Formula & Case & Functional & Remark & Result \\
\hline
clean Cu(111) & C atom (bonded to N and 2 C; C-N 1.37 Å, C-C 1.40 to 1.41 Å) of intact adsorbed benzotriazole, surface coverage 1.14 nm⁻² & RPBE ΔSCF on r²SCAN+rVV10 geometries & its lab check passed, but had no case like this & binding energy E$_{b}$ of the carbon 1s level with respect to the Fermi energy after calibration to one experimental line 285.70 eV \\
α-cristobalite SiO2(101) with 4.9 single silanols per nm² & C atom (in C8H14HfNO; bonded to H, 2 C and Hf; one of 5 alike) of the adsorbed product of the step O-Hf(C5H5)(NMe2)2* + MeOH → O-Hf(C5H5)(NMe2)(OMe)* + HNMe2 (earlier: HfCp(NMe2)3 binds at O-H and loses NMe2 as HNMe2), coverage 0.61 per nm² & r²SCAN ΔSCF on r²SCAN+rVV10 geometries & its lab check passed, but had no case like this; the product may have lower forms & C 1s core-electron binding energy (CEBE) from the adsorbate-free substrate's vacuum level on a scale anchored to one measured line 290.24 eV \\
clean RuAl(110) & C atom (in C12H13Ru; bonded to H, 2 C and Ru; one of 5 alike) of reacted (benzene)(1,3-cyclohexadiene)ruthenium (split into C12H13Ru (on Al and Ru) and H (on Ru)), surface coverage 1.00 nm⁻² & r²SCAN ΔSCF on r²SCAN+rVV10 geometries & its lab check passed, but had no case like this; other products may be lower & binding energy E$_{b}$ of the carbon 1s level with respect to the Fermi energy after calibration to one experimental line 284.18 eV \\
β-Si$_{3}$N$_{4}$ (0001) surface without adsorbates & C atom (bonded to 3 H and C) of intact adsorbed acetic acid, surface coverage 0.67 nm⁻² & r²SCAN ΔSCF on r²SCAN+rVV10 geometries & its lab check passed, but had no case like this; the surface is metastable, as it has a lower form; at best metastable, as a reacted form is lower & C 1s core-electron binding energy (CEBE) from the adsorbate-free substrate's vacuum level on a scale anchored to one measured line 290.40 eV \\